First-principles data

Within HSE, O incorporated on the N sublattice (next to 3 Al and 3 Y) in monoclinic Y$_{3}$Sc$_{2}$Al$_{2}$N$_{7}$ (space group C2/m) (substituted fraction x = 1/21) (remark: doubtful) is found to have a net spin magnetic moment per cell of 0.500 μB and a maximum local spin moment of 0.030 μB.

Within GGA-PBEsol, monoclinic Sr$_{2}$In$_{3}$Bi$_{2}$ (space group C2/m) is found to have a near-Fermi-level density of states (DOS, window half-width ≈ 0.2 eV) of 0.486 states/eV per atom, a G$_{VRH}$ of 6.39 GPa, a VRH Young's modulus of 18.09 GPa, a Poisson's ratio (Hill) of 0.416, a polycrystalline longitudinal sound velocity of 2.494 km/s and a transverse acoustic velocity v$_{T}$ in polycrystalline form of 0.945 km/s.

Within SOGGA, a (100)-oriented slab of CaZn$_{2}$Al$_{2}$ (with a thickness of about 8 Å) is found to have an electron work function of 3.9 eV.

Pt incorporated on the Fe sublattice in CuAl2-type iron digermanide (substituted fraction x = 1/8) was studied in r²SCAN, where its near-Fermi-level density of states (DOS, window half-width ≈ 0.4 eV) equals 0.430 states/eV per atom, its near-E$_{F}$ spin polarization equals -16.40 %, its net spin magnetic moment per cell equals 10.72 μB and its maximum local spin moment equals 2.235 μB.

orthorhombic BaAu(100) (space group Pnma) (film thickness 4.1 Å) was studied in rMS-RPBEl (remark: doubtful), where its near-Fermi-level density of states (DOS, window half-width ≈ 0.2 eV) equals 1.450 states/eV per atom.

tetragonal Hf$_{3}$Fe$_{2}$Cu(110) (space group P4/mmm) (film thickness 10.9 Å) was studied in r²SCAN, where its surface energy equals 2.2 J m-2.

Within optB88-vdW, the (100) surface of Y2IrGe (space group P21/m) (10.7 Å film) is found to have a near-Fermi-level density of states (DOS, window half-width ≈ 0.2 eV) of 0.825 states/eV per atom.

monoclinic TaWS$_{3}$Se (space group Cm) was studied in LDA, where its near-Fermi-level density of states (DOS, window half-width ≈ 0.2 eV) equals 0.501 states/eV per atom.

A neutral native Ga interstitial in rhombohedral InGa$_{4}$PSb$_{4}$ (space group R3m) (relative to the pure elements, supercell of 30 atoms) was studied in GGA-PBEsol (remark: doubtful: it relaxed to a cell whose proportions differ from the given one's by over 8%), where its defect formation energy equals 1.3 eV.

CdI2-type palladium ditelluride was studied in HSE, where its near-Fermi-level density of states (DOS, window half-width ≈ 0.4 eV) equals 0.391 states/eV per atom.

Ga incorporated on the B sublattice in AlB2-type magnesium diboride (space group P6/mmm) (substituted fraction x = 1/48) was studied in HSE (remark: doubtful: it includes the strain energy of another functional's geometry), where its substitutional energy equals 2.3 eV.

A neutral Ti-site vacancy in tetragonal titanium aluminide (TiAl) (space group I4$_{1}$/amd) (36-atom supercell, Ti-rich conditions) was studied in MACE-MPA-0 (machine-learned potential), where its defect formation energy equals 2.3 eV.

Within GGA-PBEsol, tetragonal CoMoO₆Sr₂ (remark: not the ground state) is found to have a near-Fermi-level density of states (DOS, window half-width ≈ 0.4 eV) of 0.336 states/eV per atom, a near-E$_{F}$ spin polarization of -72.38 % and a maximum local spin moment of 2.578 μB.

Within HISS, Ta incorporated on the Ti sublattice (site 1 of 7) in orthorhombic Ti$_{13}$Nb$_{3}$ (space group Amm2) (substituted fraction x = 1/26) is found to have a near-Fermi-level density of states (DOS, window half-width ≈ 0.4 eV) of 0.699 states/eV per atom.

Within HSE06+D3(BJ), a neutral S vacancy (site 1 of 5) in Hf3ZrS5Te3 (space group Pm) (24-atom cell, from the pure elements) (remark: doubtful: it includes the strain energy of another functional's geometry) is found to have a defect formation energy of 4.9 eV.

monoclinic CaLa$_{3}$Pt$_{8}$ (space group Cm) was studied in HSE, where its near-Fermi-level density of states (DOS, window half-width ≈ 0.4 eV) equals 0.426 states/eV per atom.

Within PET-OMat-S (machine-learned potential), a neutral H interstitial defect in tetragonal Pt$_{5}$GaAs (space group P4/mmm) (relative to the pure elements, supercell of 28 atoms) is found to have a defect formation energy of 1.8 eV.

Within HSE, MgZn2Sn5O8 (space group Pmm2) is found to have a hole effective mass (harmonic mean over directions) of 1.476 m₀.

Within optB88-vdW, a neutral Ti-on-Rh antisite in YTi2Rh2 (space group I4/mmm) (25-atom cell, from the pure elements) (remark: doubtful: it includes the strain energy of another functional's geometry) is found to have a defect formation energy of 2.6 eV.

tetragonal CoNi$_{4}$(110) (space group I4/m) (film thickness 11.6 Å) was studied in LDA, where its near-Fermi-level density of states (DOS, window half-width ≈ 0.2 eV) equals 1.471 states/eV per atom, its near-E$_{F}$ spin polarization equals -76.92 % and its maximum local spin moment equals 1.685 μB.

Ru incorporated on the Nb sublattice in tetragonal potassium niobate (KNbO$_{3}$) (space group P4mm) (substituted fraction x = 1/8) was studied in WC, where its net spin magnetic moment per cell equals 3 μB and its maximum local spin moment equals 1.469 μB.

Within HSE, Nb incorporated on the Y sublattice in tetragonal yttrium dicarbide (space group I4/mmm) (substituted fraction x = 1/8) is found to have a substitutional energy of 2.6 eV.

A neutral Si-site vacancy (site 4 of 8) in monoclinic GeSi$_{4}$C$_{2}$ (space group Cm) (relative to the pure elements, supercell of 42 atoms) was studied in PET-MAD-S 1.6 (machine-learned potential), where its defect formation energy equals -0.2 eV.

Within mBEEF, a (100)-oriented slab of YInGaN$_{3}$ (around 11 Å in thickness, indices relative to the ordered structure's axes, outermost N exchanged for P) is found to have a CBM depth below vacuum of 5.6 eV.